| formula | case | functional | remark | ΔE of dissociation at 0 K [eV] |
|---|---|---|---|---|
| the gas-phase dissociation MoO2Cl(OiPr)⁺ → MoOCl(OiPr) + O⁺ | - | ωB97M-V//ωB97X-D3(BJ) | not checked against measurements; the ion is at best metastable | 9.61 |
| gas-phase dissociation Se(SiMe3)Cl⁺ → Se(SiMe3)⁺ + Cl | - | ωB97M-V//ωB97X-D3(BJ) | not checked against measurements | 2.71 |
| gas-phase dissociation ZnH(OtBu)⁻ → Zn(OtBu) + H⁻ | - | ωB97M-V//ωB97X-D3(BJ) | not checked against measurements; the ion is at best metastable | 2.61 |
| gas-phase fragmentation of the AlH anion to H⁻ and neutral Al | - | ωB97M-V//ωB97X-D3(BJ) | not checked against measurements; more diffuse functions might bind the anion more | 2.41 |
| gas-phase dissociation TaMeCl2⁺ → TaCl2 + CH3⁺ | - | ωB97M-V//ωB97X-D3(BJ) | not checked against measurements; a ground state's spin is unsure | 5.70 |
| gas-phase dissociation AlMe(O2CH)⁺ → Al(O2CH)⁺ + CH3 | - | ωB97M-V//ωB97X-D3(BJ) | not checked against measurements | 3.91 |
| reaction TiOI2⁺(g, rearranged) → TiI2⁺(g) + O(g) | - | ωB97M-V//ωB97X-D3(BJ) | not checked against measurements; unsure, as CCSD(T) disagrees | 4.83 |
| anion dissociation (GeF(OH)⁻ → Ge(OH)⁻ + F, gas phase) | - | ωB97M-V//ωB97X-D3(BJ) | not checked against measurements | 5.49 |
| gas-phase dissociation Si(OMe)3(OAc)⁻ → Si(OMe)2(OAc)⁻ (rearranged) + OCH3 | - | ωB97M-V//ωB97X-D3(BJ) | not checked against measurements; the ion is at best metastable | 2.89 |
| gas-phase fragmentation of NbF2Cl2⁺ to F⁺ and neutral NbFCl2 | - | ωB97M-V//ωB97X-D3(BJ) | not checked against measurements | 14.81 |
| gas-phase dissociation La(iPrCp)⁻ → La + iPrCp⁻ | - | ωB97M-V//ωB97X-D3(BJ) | not checked against measurements; an atom's spin-orbit lowering may be too small | 2.87 |
| gas-phase dissociation Zn(OiPr)⁺ → Zn⁺ + OiPr | - | ωB97M-V//ωB97X-D3(BJ) | not checked against measurements; the ion is at best metastable | 2.56 |
| gas-phase fragmentation of SbOCl⁺ to Cl⁺ and neutral SbO | - | ωB97M-V//ωB97X-D3(BJ) | not checked against measurements | 6.50 |
| the gas-phase dissociation Co(CO)(NO)(NCMe)⁻ → Co(CO)(NCMe) + NO⁻ | NCMe: acetonitrile | ωB97M-V//ωB97X-D3(BJ) | not checked against measurements; the double hybrid and the other functionals disagree; spin-contaminated; the ion is at best metastable | 1.62 |
| gas-phase fragmentation reaction [HfF3(NH3)]⁺ → [NH3]⁺ + HfF3 | - | ωB97M-V//ωB97X-D3(BJ) | not checked against measurements | 5.22 |
| the gas-phase dissociation AlMeI⁻ → AlI⁻ + CH3 | - | ωB97M-V//ωB97X-D3(BJ) | not checked against measurements | 2.92 |
| gas-phase dissociation AlMe2(OtBu)⁺ → AlMe(OtBu)⁺ + CH3 | - | ωB97M-V//ωB97X-D3(BJ) | not checked against measurements | 0.79 |
| gas-phase dissociation Cr(acac)⁻ → Cr + acac⁻ | acac: acetylacetonato | ωB97M-V//ωB97X-D3(BJ) | not checked against measurements | 1.22 |
| the gas-phase dissociation BMe2(NCO)⁻ → BMe(NCO)⁻ + CH3 | - | ωB97M-V//ωB97X-D3(BJ) | not checked against measurements; the ion is at best metastable | 3.51 |
| gas-phase fragmentation of the rearranged PdBr2⁺ cation to Br⁺ and neutral PdBr | - | ωB97M-V//ωB97X-D3(BJ) | not checked against measurements | 4.21 |
| anion dissociation (CClBr2I⁻ → CClBrI⁻ + Br, gas phase) | - | ωB97M-V//ωB97X-D3(BJ) | not checked against measurements | 1.73 |
| gas-phase Au-atom loss from the Au(C2H4)⁺ cation to form C2H4⁺ | - | ωB97M-V//ωB97X-D3(BJ) | not checked against measurements | 4.03 |
| gas-phase dissociation Zr(NMe2)4⁻ → Zr(NMe2)3⁻ + NMe2 | - | ωB97M-V//ωB97X-D3(BJ) | not checked against measurements; the ion is at best metastable | 3.32 |
| removal of one neutral hydrogen atom from SnH2(NH2)⁺ in vacuum to leave SnH(NH2)⁺ | - | ωB97M-V//ωB97X-D3(BJ) | not checked against measurements | 3.07 |